[LAK on r2SCAN geometries] amorphous gallium-zinc oxide (1:1 Ga:Zn), O atom (neighbours Ga at 1.79 Å (which has 3 O), Zn at 1.94 Å (5 O), Zn at 1.97 Å (4 O); 2.89 Å from the defect) at an O vacancy (charge +1; the missing O was bonded to 3 Ga; nearest metals Ga at 1.6 Å, Ga at 1.9 Å, Ga at 2.7 Å, Zn at 3.2 Å and Zn at 3.2 Å) (remark: a learned potential made the glass; this form is never the stable one in HSE06): Ns↑ − Ns↓ in the atom's PAW sphere = 0.003 electrons, l = 1 projected spin population in the atom's PAW augmentation sphere = 0.086 electrons
[HSE06 on r2SCAN+rVV10 geometries] Li-Zr co-doped h-BN-like GaN (4.17% Li, 8.33% Zr of cation sites), constrained to be planar, stress-free, Ga42Zr4Li2N48 SQS supercell, one configuration (remark: not checked against measurements): total energy relative to the wurtzite structure = 365.2 meV per formula unit
[r2SCAN on r2SCAN+rVV10 geometries] bare α-quartz SiO2(0001), closed by siloxane bridges, surface Si atom (bonded to 4 O; 0.6 Å below the surface's top heavy atom; one of 14 alike): ground-state Bader charge of Si = 3.22 e, Bader charge of Si with the core hole (hole charge included) = 3.50 e, max–min spread in initial-state Si 2p3/2 chemical shifts among like atoms = 0.05 eV
[r2SCAN+rVV10] polar orthorhombic (Pca21) ZrO2 with Y on 6.25% of the cation sites, Ti on 3.12% of the cation sites and compensating vacancies on 1.56% of the O sites, stress-free, one quasi-random Zr29Y2TiO63 cell, single domain, axis 1 the long one and 3 along the polarization as counted from fluorite (remark: not checked against measurements; uncertain, as one strain is very soft): d31 = -2.4 pm/V, d32 = -3.1 pm/V, d15 = -2.4 pm/V, d24 = 9.8 pm/V
[ωB97X-D3(BJ)] gaseous InMe2(CH2tBu)⁻, doublet, anion of: dimethyl(neopentyl)indium: shortest In–C bond length (central atom to ligand) = 2.230 Å, max. central atom-ligand distance d(In-C) = 2.241 Å, smallest C–In–C bond angle = 107 degrees, maximum C-In-C angle = 114 degrees
[harmonic transition-state theory on RPBE//rev-vdW-DF2] elementary step IrO(CH2CHCH2)* + * → IrO* + CH2CHCH2* on Ir(211): base-10 logarithm of the forward reaction rate constant in s⁻¹ at 200 °C = 10.2, base-10 logarithm of the forward reaction rate constant in s⁻¹ at 300 °C = 10.7, base-10 logarithm of the forward reaction rate constant in s⁻¹ at 400 °C = 11.0, log10 of the reverse rate coefficient in s⁻¹ per surface site at 300 °C, for unit coverages of the reacting species = -0.8
[r2SCAN+rVV10] wurtzite AlN, (0001) film at -2% biaxial strain, uniform polarization reversal through the layered hexagonal structure (remark: not checked against measurements): transition-state energy for polarization switching, relative to the initial polar state = 609.6 meV per formula unit
[BEEF-vdW on rescaled rev-vdW-DF2 geometries] inward H diffusion at Pd(111), 1.7 × 10¹⁴ H atoms/cm², from the preferred adsorption site to the preferred site up to 2.15 Å below the surface: Ea (overall, without ZPE) = 0.33 eV
[PBE0-D3(BJ)//ωB97X-D3(BJ)] gas-phase ion-pair formation e⁻ + SiCpH3 → SiH3⁺ + Cp⁻ + e⁻ (remark: not checked against measurements): thermochemical threshold at 0 K = 9.35 eV
[LAK with a full core hole on r2SCAN geometries] amorphous InGaZnO4, O atom (neighbours Zn at 1.95 Å (which has 6 O), Ga at 1.95 Å (6 O), Zn at 2.00 Å (5 O), In at 2.17 Å (7 O)), defect-free, quenched sample 7, 1 eV broadening, energy scale calibrated to ZnO's measured peak (remark: such values missed their lab check; a learned potential made the glass): O K-edge absorption threshold (taken at a cross-section of 0.25 Mb) = 532.22 eV, O K-edge XAS centroid (528–548 eV) = 539.13 eV, O K-edge XANES peak energy (peak 1 of 3) = 534.1 eV, energy of the 2nd of 3 peaks in the O K-edge XANES = 539.5 eV, energy position of peak 3 of 3 in the O K-edge absorption spectrum = 546.1 eV
[r2SCAN ΔSCF on r2SCAN+rVV10 geometries] Si-terminated bare CoSi2(111) surface (outermost trilayer Si-Co-Si), N atom (bonded to 2 H and N, and to Si of the surface) of intact adsorbed N2H4, adsorption density 0.91 nm⁻² (remark: not checked against measurements): vacuum-referenced N 1s binding-energy shift (work function of the adsorbate-free surface added) vs. gas-phase N2H4 (N bonded to 2 H and N) = 0.80 eV, nitrogen 1s binding energy shift excluding final-state relaxation (measured from N with 2 H and one N as bonded neighbours in N2H4 vapour, aligned to the vacuum level by adding the adsorbate-free work function) = 4.10 eV, final-state part of ΔBE(N 1s) vs. N bonded to 2 H and N in N2H4(g) (work function Φ of the adsorbate-free surface added) = -3.30 eV
[CCSD(T)//ωB97X-D3(BJ)] reaction Zr(NH2)4(g) + e⁻ → Zr(NH2)3(g) + NH2⁻(g) (remark: not checked against measurements): thermochemical threshold at 0 K = 3.53 eV